First-principles data

rev-vdW-DF2 predicts that the reaction Al(CH3)Br2* → AlBr2* + CH3* on Al-terminated γ-TiAl(110) (remark: this method missed its lab check) has an activation barrier relative to the adsorbed reactant of 0.32 eV and a transition-state level on the energy profile, with the gas-phase reactant as zero of -1.48 eV.

rev-vdW-DF2 predicts that the dissociation of adsorbed CH3C(CH3)NH into adsorbed CH3C(CH3)N and H on Mo(110) (remark: this method missed its lab check) has an activation barrier relative to the adsorbed reactant of 0.57 eV and a transition-state level on the energy profile, with the gas-phase reactant as zero of -1.52 eV.

optB88-vdW//rev-vdW-DF2 predicts that the dissociation of adsorbed C2H5 into adsorbed CH3CH and H on Ru(0001) (remark: the same calculation in rev-vdW-DF2 missed its lab check) has an activation barrier relative to the adsorbed reactant of 0.29 eV.

r2SCAN+rVV10//rev-vdW-DF2 predicts that the surface dissociation step HCO* + * → CH* + O* on N/Ti-terminated TiN(100) (remark: the same calculation in rev-vdW-DF2 missed its lab check) has an activation barrier relative to the adsorbed reactant of 0.72 eV.

rev-vdW-DF2 predicts that the reaction CF2C(O)CHC(CF)O* → CC(O)CHC(CF2)O* + F* on Cu(111) (remark: this method missed its lab check) has an activation barrier relative to the adsorbed reactant of 0.65 eV.

optB88-vdW//rev-vdW-DF2 predicts that the dissociation of adsorbed CH2 into adsorbed CH and H on Ir(111) (remark: the same calculation in rev-vdW-DF2 missed its lab check; the saddle is mainly another motion than the bond's breaking) has an activation barrier relative to the adsorbed reactant of 0.11 eV.

RPBE//rev-vdW-DF2 predicts that AlH(CH3)2F* dissociation into AlH(CH3)F* and CH3* on the Al/Ir-terminated IrAl(110) surface (remark: a bond is so stretched that an adsorbate may be little more than its pieces) has an activation barrier relative to the adsorbed reactant of 0.26 eV.

r2SCAN+rVV10//rev-vdW-DF2 predicts that *SiHCl3 → *SiCl3 + *H on t-WSi2(112) (tetragonal phase, Si-terminated) (remark: the same calculation in rev-vdW-DF2 missed its lab check) has an activation barrier relative to the adsorbed reactant of 0.52 eV and a transition-state level on the energy profile, with the gas-phase reactant as zero of 0.11 eV.

r2SCAN+rVV10//rev-vdW-DF2 gives the reaction CH3Cl* → CH3* + Cl* on Si-terminated C49-TiSi2(021) (axes a < c < b) (remark: the same calculation in rev-vdW-DF2 missed its lab check) an activation barrier relative to the adsorbed reactant of 0.33 eV and a transition-state level on the energy profile, with the gas-phase reactant as zero of 0.04 eV.

rev-vdW-DF2 predicts that the decomposition of MoO(OH)* to MoO* + OH* on the Si-terminated (10-11) facet of hexagonal-phase MoSi2 (remark: this method missed its lab check; the barrier may be far too high, as the path may not begin at the reactant's lowest pose) has an activation barrier relative to the adsorbed reactant of 1.08 eV.

optB88-vdW//rev-vdW-DF2 predicts that the decomposition SiClI3* → SiClI2* + I* over MnP-structured RhSi (011), Si termination, axes b < a < c (remark: the same calculation in rev-vdW-DF2 missed its lab check; a reactant or product has no intact minimum; further bonds break past the saddle) has an activation barrier relative to the adsorbed reactant of 0.00 eV and a transition-state level on the energy profile, with the gas-phase reactant as zero of -1.04 eV.

optB88-vdW//rev-vdW-DF2 gives the reaction SiClF2* → SiF2* + Cl* on Ru/Si-terminated CsCl-type RuSi(110) (remark: the same calculation in rev-vdW-DF2 missed its lab check) an activation barrier relative to the adsorbed reactant of 0.79 eV.